* InNi6Cr (P4/mmm): r2SCAN absolute value of eQV_zz/h at the indium nucleus 20.9 MHz, position of the highest-frequency peak in the indium NQR spectrum 3.48 MHz
* C12H9ClN2O4 (P-1): r²SCAN+rVV10 B/G 2.78, longitudinal acoustic velocity 3.69 km s⁻¹, transverse acoustic velocity 1.82 km s⁻¹, average sound speed v_avg 2.04 km s⁻¹, Debye temperature 283 K, minimum lattice thermal conductivity κ_min 0.88 W m⁻¹ K⁻¹
* Au3CuBa2As4 (P-4m2): HSE06 theoretical energy gap 0.00 eV
* Al2IrBa (Cmcm): r2SCAN C11 164 GPa, C12 23.4 GPa, C13 53.1 GPa, C22 88.5 GPa, C23 38.2 GPa, C33 121 GPa